Computed values

According to LDA, KCu2Se2 [I4/mmm, No. 139] (1.5 GPa) has an electronic density of states near the Fermi level (within about 0.2 eV) of 0.555 states/eV per atom.
According to GGA-PBE, TiWS3Se [P3m1, No. 156] (remark: doubtful) has an electronic density of states near the Fermi level (within about 0.2 eV) of 0.254 states/eV per atom.
According to GGA-PBE, ReSSe [P-3m1, No. 164] (+3% isotropic strain within the (0001) plane) has an electronic density of states near the Fermi level (within about 0.2 eV) of 1.121 states/eV per atom.
According to LDA, MgCu3O4 [P-43m, No. 215] (8 GPa) has an electronic density of states near the Fermi level (within about 0.2 eV) of 0.994 states/eV per atom and a maximum atom-resolved spin moment of 0.000 Bohr magnetons.
At the AM05 level, TiCoNiSi6 [P3m1] (+2% uniaxial strain along [1-100], other dimensions held) (remark: doubtful: the average over energy may be far from the value at the Fermi level itself, and can even change the other way) shows an electronic density of states near the Fermi level (within about 0.2 eV) of 0.261 states/eV per atom.
At the GGA-PBEsol level, Pt3PdGeSi3 [Pm, No. 6] (-1.5% isotropic strain within the (100) plane) shows an electronic density of states near the Fermi level (within about 0.2 eV) of 0.242 states/eV per atom, a strain-induced change in total energy of 5.893 meV per atom and a mean in-plane normal stress in the tension-positive convention of -4.025 GPa.
According to MS2, MnP-type nickel germanide (9 GPa) has an electronic density of states near the Fermi level (within about 0.2 eV) of 0.248 states/eV per atom.
According to AM05, CoNi3Ge2Si2 [Pm, No. 6] (+1% isotropic strain within the (001) plane) has an electronic density of states near the Fermi level (within about 0.2 eV) of 0.296 states/eV per atom, a strain-induced change in total energy of 2.298 meV per atom and a mean in-plane normal stress in the tension-positive convention of 2.886 GPa.
According to GGA-PBE, TiNb2N3 [I4/mmm] (+2% uniaxial strain along [110], other dimensions held) has an electronic density of states near the Fermi level (within about 0.2 eV) of 0.491 states/eV per atom, a strain-induced change in total energy of 7.803 meV per atom and a longitudinal stress in uniaxial tension (+) or compression (−) of 11.54 GPa.
According to GGA-PBEsol, CuInO2 [P4mm] (at 3 GPa) has an electronic density of states near the Fermi level (within about 0.2 eV) of 0.270 states/eV per atom and a Fermi velocity averaged over the Fermi surface of 5.993 10⁵ m/s.
At the r²SCAN level, fluorite-type LuH2 [Fm-3m] (+1.5% biaxial strain in the (110) plane) shows an electronic density of states near the Fermi level (within about 0.2 eV) of 0.184 states/eV per atom, a Fermi velocity averaged over the Fermi surface of 7.619 10⁵ m/s, a strain-induced change in total energy of 3.145 meV per atom and a mean in-plane normal stress in the tension-positive convention of 3.155 GPa.
According to LDA, TiPtAl2 [Pmn21, No. 31] has an electronic density of states near the Fermi level (within about 0.2 eV) of 0.674 states/eV per atom.
At the GFN1-xTB (tight binding) level, SnSi4C3Ge2 [R3m, No. 160] (4 GPa) shows an electronic density of states near the Fermi level (within about 0.2 eV) of 0.121 states/eV per atom.
At the GGA-PBE level, SmHfSi [I4/mmm, No. 139] (3 GPa) shows an electronic density of states near the Fermi level (within about 0.2 eV) of 2.965 states/eV per atom, a near-E_F spin polarization of 76.67 % and a maximum atom-resolved spin moment of 5.669 Bohr magnetons.
According to GGA-PBEsol, Ta3SiC4 [P-43m] (+0.75% shear strain between [001] and [110]) has an electronic density of states near the Fermi level (within about 0.2 eV) of 0.544 states/eV per atom, a strain-induced change in total energy of 0.191 meV per atom and a σ_shear of 0.629 GPa.
According to GGA-PBEsol, MnCoNi2 [Pmmm, No. 47] (remark: not the ground state) has an electronic density of states near the Fermi level (within about 0.2 eV) of 1.249 states/eV per atom, a Fermi velocity averaged over the Fermi surface of 2.082 10⁵ m/s, a near-E_F spin polarization of 7.61 % and a maximum atom-resolved spin moment of 2.532 Bohr magnetons.
At the GGA-PBE level, alpha-Zr [P63/mmc] shows an electronic density of states near the Fermi level (within about 0.2 eV) of 1.013 states/eV per atom, a Fermi velocity averaged over the Fermi surface of 2.909 10⁵ m/s, a direction-averaged ω_p of 4.129 eV, an in-plane Drude plasma frequency of 3.953 eV, a ħω_p,c of 4.460 eV and a bulk resistivity × MFP, directional mean of 12.65 10⁻¹⁶ Ω m².
At the LAK level, TaNbAl6 [Cmmm] (-0.75% biaxial strain in the (010) plane) shows an electronic density of states near the Fermi level (within about 0.2 eV) of 0.115 states/eV per atom.
At the LDA level, InScMn2O6 [P-3m1, No. 164] (-3.6% isotropic strain within the (0001) plane) (remark: doubtful) shows an electronic density of states near the Fermi level (within about 0.2 eV) of 0.143 states/eV per atom and a near-E_F spin polarization of -16.06 %.
At the r²SCAN level, NaPb3 [P4/mmm, No. 123] (-1.5% isotropic strain within the (110) plane) (remark: doubtful) shows an electronic density of states near the Fermi level (within about 0.2 eV) of 0.484 states/eV per atom, a Fermi velocity averaged over the Fermi surface of 5.902 10⁵ m/s and a strain-induced change in total energy of 1.314 meV per atom.
At the LDA level, Re3Mn3Sn2 [Pm, No. 6] shows an electronic density of states near the Fermi level (within about 0.2 eV) of 0.824 states/eV per atom, a near-E_F spin polarization of 18.44 % and a maximum atom-resolved spin moment of 2.463 Bohr magnetons.
According to r2SCAN+D3(BJ), ZrMoN2 [P-3m1] (+1.5% biaxial strain in the (11-20) plane) has an electronic density of states near the Fermi level (within about 0.2 eV) of 0.294 states/eV per atom, a strain-induced change in total energy of 9.323 meV per atom and a mean in-plane normal stress in the tension-positive convention of 8.966 GPa.
According to PW91, CsCl-type AlRu has an electronic density of states near the Fermi level (within about 0.2 eV) of 0.790 states/eV per atom.
According to GGA-PBE, NiFe2 [Fm-3m, No. 225] has an electronic density of states near the Fermi level (within about 0.2 eV) of 1.146 states/eV per atom, a Fermi velocity averaged over the Fermi surface of 2.578 10⁵ m/s, a near-E_F spin polarization of -76.10 % and a maximum atom-resolved spin moment of 2.811 Bohr magnetons.